zircon-type HfSiO4, complex formed by Si-site P and an O vacancy (PSi–VO), most stable geometry for each charge state / DFT (r2SCAN) (remark: not checked against measurements) / relaxation volume for q = +1, EF at the VBM: -3.9 Å³ / relaxation volume (charge state +1, electron reservoir at the CBM): 0.1 Å³ / rate of change of the formation energy with equibiaxial tensile strain in (001), charge +1, Fermi level at the top of the valence band: 32 meV/% / minimum ∂E_form/∂ε over orientations, uniaxial tension along [100] with lateral relaxation, charge state +1, Fermi level at Ev: 5 meV/% / max. dE_f/dε over orientations (uniaxial stress ∥ [100], tensile ε > 0, q = +1, EF = E_VBM): 26 meV/%
MoSi2 (space group I4/mmm, tetragonal), Mo self-interstitial (Mo_{i}) / DFT (r2SCAN) (remark: a host atom left its site as it relaxed) / ΔV_rel, 225-site supercell: 28.3 Å³ / d_min(defect–Si): 2.36 Å
wurtzite GaN, Fe interstitial (Fe_{i}), most stable geometry for each charge state / DFT (r2SCAN) (remark: not checked against measurements) / relaxation volume for q = +1, EF at the VBM: 12.1 Å³ / relaxation volume (charge state +1, electron reservoir at the CBM): 17.8 Å³ / rate of change of the formation energy with equibiaxial tensile strain in (001), charge +1, Fermi level at the top of the valence band: -277 meV/% / slope of defect formation energy vs. tensile strain, uniaxial stress along [100], charge +1, Fermi level at the valence band edge: -94 meV/%
cubic GaP, complex formed by a H interstitial and a H interstitial (H_{i}–H_{i}), most stable geometry for each charge state / DD-r2SCAN (remark: not checked against measurements) / relaxation volume in charge state 0: 6.0 Å³ / lower bound over defect orientations of the formation energy change per unit tensile biaxial strain in the (001) plane, defect charge 0: -48 meV/% / maximum dE_f/dε over defect orientations for biaxial tensile strain in the (001) plane, charge state 0: -34 meV/% / strain sensitivity of the defect formation energy under [110] uniaxial tensile stress, signed minimum over orientations (q = 0): -24 meV/% / dE_f/dε for uniaxial stress ∥ [110] (ε > 0 in tension, q = 0, max. over orientations): -17 meV/%
Ru2Al3 (space group I4/mmm), Mg on Al's site, the 4e Al site / DFT (r2SCAN) / ΔV_rel, 245-site supercell: 3.1 Å³ / d_min(defect–Ru): 2.59 Å / Bader charge of the Mg defect atom: 1.59 e
α-quartz SiO2 (space group P3221), Mg on Si's site next to a vacancy of O, in its lowest form at each charge / DD-r2SCAN (remark: not checked against measurements) / relaxation volume for q = -2, EF at the VBM: 11.9 Å³ / relaxation volume (charge state -2, electron reservoir at the CBM): -29.4 Å³ / rate of change of the formation energy with equibiaxial tensile strain in (001), charge -2, Fermi level at the top of the valence band: -58 meV/% / minimum ∂E_form/∂ε over orientations, uniaxial tension along [100] with lateral relaxation, charge state -2, Fermi level at Ev: -40 meV/% / max. dE_f/dε over orientations (uniaxial stress ∥ [100], tensile ε > 0, q = -2, EF = E_VBM): -7 meV/%
bcc W, substitutional Pt (PtW) / RPBE (remark: the same calculation in PBEsol missed its lab check) / V_rel: 0.0 Å³ / strain derivative of the formation energy under tensile biaxial strain in the (110) plane: 0 meV/% / strain coefficient of the formation energy for uniaxial stress along [100], tension positive: 0 meV/%
HfO2 (space group Pca21, orthorhombic), complex formed by O-site C and Hf-site Mg (CO–MgHf), most stable geometry for each charge state / DFT (r2SCAN) (remark: not checked against measurements) / relaxation volume for q = +4, EF at the VBM: 6.4 Å³ / relaxation volume (charge state +4, electron reservoir at the CBM): 13.6 Å³ / rate of change of the formation energy with equibiaxial tensile strain in (001), charge +4, Fermi level at the top of the valence band: -181 meV/% / slope of defect formation energy vs. tensile strain, uniaxial stress along [100], charge +4, Fermi level at the valence band edge: -109 meV/%
bixbyite In2O3 (space group Ia-3, cubic), In-site Os (OsIn), most stable geometry for each charge state / DFT (r2SCAN) (remark: not checked against measurements) / relaxation volume for q = +1, EF at the VBM: -4.6 Å³ / relaxation volume (charge state +1, electron reservoir at the CBM): 0.8 Å³
rock-salt MgO, Mg-site Pb (PbMg), most stable geometry for each charge state / DD-r2SCAN (remark: not checked against measurements) / relaxation volume for q = +1, EF at the VBM: 15.2 Å³ / relaxation volume (charge state +1, electron reservoir at the CBM): 25.6 Å³
rutile SnO2, Sn-site Hf (HfSn), most stable geometry for each charge state / DD-r2SCAN (remark: not checked against measurements) / relaxation volume in charge state 0: 2.2 Å³ / formation energy sensitivity to equibiaxial tensile strain in the (001) plane for the defect with charge 0, ∂E_form/∂ε: -35 meV/% / strain derivative of the defect formation energy under uniaxial tension along [100], charge state 0: -7 meV/%
c-Si, complex formed by substitutional B and a Si self-interstitial (B_{Si}–Si_{i}), most stable geometry for each charge state / hybrid DFT (HSE06) / relaxation volume for q = +1, EF at the VBM: -3.2 Å³ / relaxation volume (charge state +1, electron reservoir at the CBM): -6.1 Å³ / rate of change of the formation energy with equibiaxial tensile strain in (001), charge +1, Fermi level at the top of the valence band: 25 meV/% / minimum ∂E_form/∂ε over orientations, uniaxial tension along [110] with lateral relaxation, charge state +1, Fermi level at Ev: 2 meV/% / max. dE_f/dε over orientations (uniaxial stress ∥ [110], tensile ε > 0, q = +1, EF = E_VBM): 21 meV/%
HfSi2 (space group Cmcm, orthorhombic), off-center substitutional O at the Hf site / DFT (r2SCAN) / ΔV_rel, 216-site supercell: -1.4 Å³ / d_min(defect–Si): 1.77 Å / off-center displacement of the O defect atom: 1.49 Å / Bader charge of the O defect atom: -1.78 e
cubic diamond (C), Ge–vacancy pair (GeC–VC), in the most stable geometry along its diffusion pathway / DFT-PBEsol (remark: the same calculation in r2SCAN missed its lab check) / relaxation volume for q = -2, EF at the VBM: 5.6 Å³ / relaxation volume (charge state -2, electron reservoir at the CBM): 4.0 Å³
cubic Y2O3, manganese-for-yttrium substitution, ground-state structure at each charge state q / DD-r2SCAN (remark: not checked against measurements) / relaxation volume for q = -1, EF at the VBM: -2.8 Å³ / relaxation volume (charge state -1, electron reservoir at the CBM): -7.5 Å³
3C-SiC (space group F-43m, cubic), Si-site Nb (NbSi), most stable geometry for each charge state / DD-r2SCAN (remark: not checked against measurements) / relaxation volume for q = +1, EF at the VBM: 7.3 Å³ / relaxation volume (charge state +1, electron reservoir at the CBM): 7.0 Å³ / rate of change of the formation energy with equibiaxial tensile strain in (001), charge +1, Fermi level at the top of the valence band: -143 meV/% / slope of defect formation energy vs. tensile strain, uniaxial stress along [110], charge +1, Fermi level at the valence band edge: -76 meV/%
zinc-blende Si0.5Ge0.5, Si-site S (SSi), ordered alloy, lowest-energy configuration for each charge state / DD-r2SCAN (remark: not checked against measurements) / relaxation volume for q = +2, EF at the VBM: 4.5 Å³ / relaxation volume (charge state +2, electron reservoir at the CBM): -0.8 Å³ / rate of change of the formation energy with equibiaxial tensile strain in (001), charge +2, Fermi level at the top of the valence band: -32 meV/% / slope of defect formation energy vs. tensile strain, uniaxial stress along [110], charge +2, Fermi level at the valence band edge: -15 meV/%
Ni (space group Fm-3m), interstitial N, ferromagnetic, most stable site, N next to 6 Ni / RPBE (remark: rough, from a coarse k-mesh) / V_rel: 7.9 Å³
B2 RuAl, Al-site Mg (MgAl) / RPBE (remark: not checked against measurements) / V_rel: 3.4 Å³ / strain derivative of the formation energy under tensile biaxial strain in the (001) plane: -44 meV/% / strain coefficient of the formation energy for uniaxial stress along [100], tension positive: -15 meV/%
TiAl3 (space group I4/mmm, tetragonal), fluorine trapped by the titanium vacancy, F coordinated by 3 Al / DFT (r2SCAN) (remark: rough, from a coarse k-mesh) / V_rel: 2.2 Å³
diamond-cubic Ge, Mn interstitial (Mn_{i}), most stable geometry for each charge state / DD-r2SCAN / relaxation volume for q = +2, EF at the VBM: 16.4 Å³ / relaxation volume (charge state +2, electron reservoir at the CBM): 31.9 Å³ / rate of change of the formation energy with equibiaxial tensile strain in (001), charge +2, Fermi level at the top of the valence band: -99 meV/% / slope of defect formation energy vs. tensile strain, uniaxial stress along [110], charge +2, Fermi level at the valence band edge: -48 meV/%
CoAl (space group Pm-3m), interstitial S, most stable site, S next to 4 Co and 2 Al / DFT (r2SCAN) (remark: run without spin, though r2SCAN would give the crystal moments; rough, from a coarse k-mesh) / V_rel: 24.0 Å³
L12 Al3Sc (space group Pm-3m, cubic), Al-site In (InAl) / DFT (r2SCAN) (remark: not checked against measurements) / V_rel: 6.9 Å³ / minimum dE_f/dε over defect orientations for biaxial tensile strain in the (001) plane: -73 meV/% / biaxial strain coefficient of the defect formation energy ((001) plane, tensile positive), highest value over all orientations: -61 meV/% / dE_f/dε for uniaxial stress ∥ [100] (ε > 0 in tension, min. over orientations): -30 meV/% / strain derivative of the defect formation energy for uniaxial stress along [100] (tensile strain positive), maximum over defect orientations: -20 meV/%
NiSi (space group Pnma, orthorhombic), O interstitial (O_{i}) / DFT (r2SCAN) / ΔV_rel, 192-site supercell: 11.9 Å³ / d_min(defect–Si): 1.64 Å / Bader charge of the O defect atom: -1.47 e